First-principles data

Within r²SCAN, a Ga atom (neighbours O at 1.81, 1.90 and 1.96 Å; H at 1.62 Å; nearest metal In at 2.99 Å; 1.62 Å from the defect) at an O vacancy holding one H (charge +1; as H on metal; the missing O was bonded to 1 In and 2 Ga; nearest metals Ga at 1.8 Å, In at 2.0 Å, Ga at 2.7 Å, Zn at 3.2 Å and In at 3.3 Å) in amorphous In-Ga-Zn oxide (In:Ga:Zn = 2:1:1) (remark: such values missed their lab check; a learned potential made the glass) is found to have a quadrupole coupling C_Q of ⁷¹Ga of -26.8 MHz and a field-gradient asymmetry η of 0.51. substitutional lanthanum at the Hf site in the 180° polarization domain wall lying on (010) in Pca2_1 HfO2 (no sign change of the tetragonal X2⁻ mode, polar layers in register, net charge -1, defect at fractional position (0, 0, 0) of the nonpolar parent, wall area 53 Å² per defect) was studied in PBEsol on r2SCAN+rVV10 geometries (remark: not checked against measurements; uncorrected for its images' field, which can attract the wall), where its binding energy to the wall (positive if they attract) equals 0.246 eV and its size of its energy difference between the two domains equals 0.000 eV. PdY (Cmcm) was studied in r2SCAN + SOC (remark: not checked against measurements), where its Fermi surface area summed over both spins equals 24.3 Å⁻², its mean Fermi velocity equals 5.75 ×10⁵ m/s and its density of states at the Fermi level equals 0.633 states/(eV atom). Within r2SCAN+rVV10, a single Ru adatom on 1 ML pseudomorphic Co/Cu(111) (remark: this method missed its lab check on metal adatoms; the added element's arrangement is assumed) is found to have an adsorption energy from the free atom (negative if bound) of -5.545 eV. An O atom (bonded to H and C, and to Al of the surface) of intact adsorbed EtOH on pristine α-Al2O3(0001) (θ = 0.73 nm⁻²) was studied in r2SCAN on r2SCAN+rVV10 geometries, where its Bader charge of O (ground state) equals -1.27 e, its Bader charge of O (with the core hole, counting its charge) equals -0.82 e and its adsorbate's gain of Bader electrons with the core hole (which overstates the charge transfer) equals 0.13. MoOCl4 adsorbed on a full inhibitor layer of aniline (bound by aniline → C6H6N* + ½ H2; 2.6 per nm²), less one molecule per cell, on bare Mo(110) (1.54 nm² cell) was studied in r2SCAN+rVV10, where its shortest distance from the molecule's O to the surface's Mo equals 2.06 Å, its shortest distance from the molecule's Mo to the surface's Mo equals 2.64 Å, its height of the precursor's Mo above the undisturbed layer's top heavy atom equals -0.1 Å and its net Bader charge of the adsorbed molecule equals -2.32 e. Within r²SCAN, the (211) twin boundary in NiSi of MnP structure type (remark: not checked against measurements) is found to have a work of separation of 3.16 J/m². wurtzite AlN alloyed with In at 8.33% of the cation sites ((0001) epitaxial film, -2% biaxial strain, alloy modeled by one Al44In4N48 SQS) was studied in r2SCAN+rVV10 (remark: not checked against measurements), where its longitudinal sound speed along c at open circuit equals 10.73 km/s. hydrogen interstitial defect in a-In-Zn-O, In/Zn = 1/2 (mean of 6 sites, hydroxyl O bonded to 2 In + 1 Zn, EF = E_CBM, relative to ½H2) was studied in HSE06 (remark: a learned potential made the glass; not checked against measurements), where its formation energy (charge +1) equals -0.94 eV. Within ωB97M-V//ωB97X-D3(BJ), the gas-phase fragmentation of GeCl2(OH)⁺ to Cl⁺ and neutral GeCl(OH) (remark: not checked against measurements) is found to have a dissociation energy at 0 K of 6.51 eV. the gas-phase ion-pair formation e⁻ + (SiMe2OMe)2O → CH3Si(O)(CH3)OSi(CH3)2OCH3⁺ (rearranged) + CH3⁻ + e⁻ (parent molecule: 1,3-dimethoxytetramethyldisiloxane) was studied in B2GP-PLYP-D3(BJ)//ωB97X-D3(BJ) (remark: not checked against measurements), where its thermochemical threshold energy at 0 K equals 8.75 eV. silicon nitride (P63/m) (β-Si3N4 structure, uniaxial strain perpendicular to (10-10), in-plane lattice parameters fixed) was studied in r²SCAN (remark: not checked against measurements), where its ideal strength in uniaxial strain (first peak of the true stress) equals 57.1 GPa, its engineering tensile strain at the peak stress equals 19.5 % and its ratio of the ideal strength to the longitudinal modulus equals 0.130. Within r²SCAN, m-phase HfO2 with P21/c symmetry (+3% biaxial strain relative to the polar phase's (001) plane, lowest-energy orientation for this phase) (remark: not checked against measurements) is found to have a shortest edge of the pseudocubic cell of 5.089 Å, a middle edge of the pseudocubic cell of 5.181 Å and a longest edge of the pseudocubic cell of 5.404 Å. Within r2SCAN-D4//ωB97X-D3(BJ), the gas-phase dissociative ionization e⁻ + SiMe2(tBu) → SiMe2 + tBu⁺ + 2 e⁻ (remark: not checked against measurements) is found to have a thermochemical threshold energy at 0 K of 9.07 eV. Within harmonic transition-state theory on rev-vdW-DF2, the reaction Ru(cyclo[C(CH(CH3)2)CHCHC(CH2)CHCH])* → Ru* + cyclo[C(CH(CH3)2)CHCHC(CH2)CHCH]* on Ru(0001) (remark: this method missed its lab check on barriers) is found to have a log10 of the forward rate constant in s⁻¹ (200 °C) of 9.4, a log10 of the forward rate constant in s⁻¹ (300 °C) of 10.0, a log10 of the forward rate constant in s⁻¹ (400 °C) of 10.4 and a log10 of the backward rate constant in s⁻¹ (300 °C, per site at unit coverages) of 7.1. Within scalar-relativistic MP2, the Y + Sn system (two neutral atoms in free space) (lowest-energy state found, separate α and β spatial orbitals) (remark: unlike r2SCAN's) is found to have a net number of unpaired spins (2.6 Å apart) of 3. An O atom (bonded to 2 In and 1 Ga; 3.51 Å from the defect) at interstitial H (charge -1; as H on metal; nearest metals Zn at 1.8 Å, In at 1.9 Å, Zn at 2.5 Å, In at 3.4 Å and Zn at 3.5 Å) in InGaZnO4 (amorphous, quench rate = 3 K/ps) was studied in HSE06 on r2SCAN geometries (remark: such values missed their lab check; a learned potential made the glass; usually not the lowest form at this charge; includes a lasting rearrangement of the glass), where its quadrupole coupling C_Q of ¹⁷O equals 5.80 MHz. Within rev-vdW-DF2//r2SCAN+rVV10, the reaction O-HfCl3* + MeNH2 → O-HfCl2(NHMe)* + HCl (co-reactant's ligand exchange; following O-H* + HfCl4 → O-HfCl3* + HCl; the grafted Hf is bonded to one O and one OH of the surface) on OH-terminated α-cristobalite SiO2(101), 4.9 single SiOH/nm² (surface supercell of 1.63 nm²) (remark: not checked against measurements) is found to have an adsorption energy before reaction (negative if bound) of -1.26 eV, a reaction energy (from the separated reactants to the separated products) of 0.81 eV, a reaction energy (from the separated reactants to the separated products, at the best site found) of 0.72 eV, a reaction energy (from the separated reactants to the adsorbed products, before desorption) of 0.53 eV and a desorption energy of the gaseous product of 0.28 eV. Within scalar-relativistic MP2, the Si + Mo system (two neutral atoms in free space) (ΔE = E_pair − ΣE_atom, lowest electronic state identified) (remark: not checked against measurements) is found to have an interaction energy (0.6 Å apart) of 636.7 eV, an interaction energy (0.7 Å apart) of 390.9 eV, an interaction energy (0.8 Å apart) of 251.1 eV, an interaction energy (0.9 Å apart) of 162.5 eV, an interaction energy (1 Å apart) of 103.9 eV and an interaction energy (1.1 Å apart) of 66.16 eV. wurtzite AlN alloyed with B at 4.17% of the cation sites ((0001) epitaxial film, -1% biaxial strain, alloy modeled by one Al46B2N48 SQS) was studied in r²SCAN (remark: the same calculation in r2SCAN+rVV10 missed its lab check), where its electromechanical coupling kt² equals 4.2 %. Within ωB97X-D3(BJ), the ligand-exchange pathway from SiHCl3 + AlI3 to SiHCl2I + AlClI2 in the gas phase is found to have an activation entropy at 298 K and 1 bar (from separated reactants, singlet path) of -174.1 J/(mol K) and a zero-point contribution to the activation enthalpy (from separated reactants, singlet path) of 1.8 kJ/mol. gaseous cyclohexanone was studied in ωB97X-D3(BJ), where its zero-point energy equals 4.149 eV. Within LAK, Ge3LaOs (I4mm) (r2SCAN-relaxed structure) is found to have a ballistic conductance per area (across the (001) plane) of 0.469 ×10¹⁵ S/m², a ballistic conductance per area (across the (100) plane) of 0.318 ×10¹⁵ S/m², a ballistic conductance per area (across the (110) plane) of 0.306 ×10¹⁵ S/m², a ballistic conductance per area (across the (101) plane) of 0.357 ×10¹⁵ S/m² and a ballistic conductance per area (across the (111) plane) of 0.330 ×10¹⁵ S/m². the aqueous oxidation of the Si-Ge bond of SiH(GeH3)(OH)-GeH3 (a cluster model of SiGe) by peracetic acid (3 further explicit waters, etchant at 1 mol/L, multistep oxidation) was studied in PBE0-D3(BJ)/SMD//B3LYP-D4 (remark: this method missed its lab check), where its Gibbs energy of the reactant complex relative to the separated reactants (25 °C) equals 11.9 kJ/mol, its Gibbs energy of the first intermediate relative to the separated reactants (adduct, 25 °C) equals 70.7 kJ/mol, its Gibbs energy of the second intermediate relative to the separated reactants (adduct, 25 °C) equals 38.8 kJ/mol, its Gibbs energy of the third transition state relative to the separated reactants (Si-O forms, Ge-O forms, Si-Ge breaks and O-O breaks, 25 °C) equals 67.7 kJ/mol and its Gibbs energy of the product complex relative to the separated reactants (25 °C) equals -423.0 kJ/mol. Within r2SCAN + T-matrix and Boltzmann transport, Ga on C's site in 4H-SiC (P63mc) (4H polytype, hexagonal (h) C site, charge +1, 2 unpaired electrons, no free-carrier scattering, 1e20 defects/cm³, averaged over directions) (remark: this method missed its lab check on dopants that give free carriers; the defect's scattering is probably a little low; leaves out scattering by the defect's spin or reorientation) is found to have a lattice thermal conductivity at 200 K of 213 W/(m K), a lattice thermal conductivity at 400 K of 103 W/(m K) and a lattice thermal conductivity at 600 K of 73.4 W/(m K). Within GGA-PBEsol, monoclinic P21/c HfO2 co-doped with Gd (12.5%) and Ta (12.5%) on the cation sublattice (stress-free, Hf24Gd4Ta4O64 SQS supercell, one configuration) (remark: not checked against measurements) is found to have a mean optical permittivity of 5.06. Within rev-vdW-DF2, an adlayer of MoCp on Si-terminated tetragonal MoSi2(112) (1.24 nm² cell) is found to have a work function (0.8 per nm²) of 3.98 eV, a mean Bader charge per adsorbate (0.8 per nm²) of 0.24 e, a work function (1.6 per nm²) of 3.69 eV, a mean Bader charge per adsorbate (1.6 per nm²) of 0.19 e, a work function (2.4 per nm²) of 3.71 eV and a mean Bader charge per adsorbate (2.4 per nm²) of 0.14 e. Pca2₁ ZrO2 ((001) film, εxx = εyy = 0%, lowest unconstrained switching pathway found, 32 f.u. switched) was studied in r2SCAN+rVV10, where its volume per cation site (at the transition state) equals 33.91 Å³ and its calculated band gap (at the transition state) equals 4.5 eV. single Y atom on free-standing monolayer 1H-MoS2 with one S of the top layer substituted by O was studied in r2SCAN+rVV10 (remark: not checked against measurements), where its barrier to pass through the sheet from where it lands (from above) equals 4.93 eV and its barrier to pass through the sheet from where it lands (from below) equals 3.62 eV. C (Fd-3m) was studied in r2SCAN + Boltzmann transport (3- and 4-phonon and isotope scattering) (remark: only informally compared with measurements), where its lattice thermal conductivity at 300 K (free paths limited by boundaries to 20 nm) equals 77.8 W/(m K), its lattice thermal conductivity at 300 K (free paths limited by boundaries to 100 nm) equals 313 W/(m K) and its lattice thermal conductivity at 300 K (free paths limited by boundaries to 1000 nm) equals 1220 W/(m K). Within r2SCAN+rVV10, silicon (111), monolayer hydrogen-terminated (one H per top Si atom), after 5.2 H per nm² are replaced by bromine (cell area 1.15 nm²) is found to have a number of broken back bonds in the cell of 0.0. A substitutional C impurity at the Be site in wurtzite beryllium oxide (P63mc) (defect charge of +2) was studied in GGA-PBEsol, where its distance from C to O (the 4 nearest O) equals 1.43 Å and its stretching force constant between C and O (the 4 nearest O) equals 9.0 eV/Å².